DFT results

## clean Rh(111) surface, surface Rh atom (bonded to H and 9 Rh, and to Si of the adsorbate; 0.1 Å above the adsorbate-free surface's top heavy atom; one of 4 alike) beside reacted Si2H6 (split into H2Si2 (on Rh) and 4 × H (on Rh)), adsorbate coverage of 1.01 per nm²
RPBE ΔSCF on r²SCAN+rVV10 geometries results
remark: its lab check passed, but had no case like this; other products may be lower
EB(Rh 3d5/2) (EF = 0, calibrated to one experimental line): 306.99 eV
Rh 3d5/2 binding energy shift relative to the substrate peak: -0.23 eV